GdCuO2 (R-3m), temperature: 300, mass of: Gd, mass: 55.8 / Boltzmann equation in r2SCAN+U, with Gd's mass set to 55.8 (remark: without scattering by spins) / κ_lat,b(300 K) from r²SCAN+U BTE calculations with the mass of one atomic species changed 17.53 W/mK / r²SCAN+U Boltzmann transport lattice thermal conductivity κ_lat along c at 300 K with one element assigned a different mass 22.87 W/mK
ZnAlON (Pca21) / DFT (r2SCAN) / r2SCAN-calculated ε_inf 4.10
Pm2SCl2 (R-3m) / r2SCAN, for the best-conducting or the mean polarisation (remark: above a zero of ε1 at 2.43 eV that is too damped to count) / lowest plasmon energy ħω_p (highest-conductivity or averaged polarization) 3.25 eV
beta-AgVO3 (Cm) / hybrid DFT (HSE06) / electronic dielectric constant 4.25 / minimum optical phonon frequency at q = 0 20 cm^-1 / ω_max(Γ) with LO–TO splitting 1022 cm^-1
Ta2Co6B (Fm-3m) / r2SCAN, quasi-harmonic to first order / average linear CTE at 300 K (r2SCAN) 8.2 ×10⁻⁶ K⁻¹ / average linear thermal expansion coefficient from 300 to 1000 K calculated with r2SCAN 8.8 ×10⁻⁶ K⁻¹ / r2SCAN-calculated mean Grüneisen constant at 300 K 1.71 / α_V B_T (300 K, r²SCAN) 5.59 MPa/K
Tl2TeS3 (Pnma) / DFT (r2SCAN) / bulk modulus B 17 GPa
SbSe2 (P-3m1) / r2SCAN+rVV10, from the Fermi surface / directionally averaged Drude plasma energy 3.77 eV
SrAu2Ga2 (P4/nmm) / DFT (r2SCAN) / net magnetic moment μ 0.00 Bohr magnetons per atom
ecandrewsite (ZnTiO3) / DFT (r2SCAN) / formation energy from the elements -2.65 eV atom⁻¹; vs expt.: formation enthalpy -309.1 kcal/mol (298 K)
Ti3Pt (Pm-3n) / r2SCAN, for the best-conducting or the mean polarisation (remark: above a zero of ε1 at 0.43 eV that is too damped to count) / lowest plasmon energy ħω_p (highest-conductivity or averaged polarization) 13.50 eV
Pt6AuSb (Fm-3m) / DFT-PBEsol / electron-phonon resistivity at 300 K along the direction of highest conductivity 28.66 uOhm cm / electrical resistivity anisotropy ratio (max/min) 1.00 / electron-phonon resistivity at 77 K in the Ziman approximation 6.30 uOhm cm / phonon-limited TCR at 300 K 0.341 % per K / Drude scattering time τ at 300 K 10.6 fs / DFT-PBEsol intraband plasma frequency 4.02 eV
La3ScSe6 (R-3) / r2SCAN+rVV10 / atomic volume 30.9 Å3/atom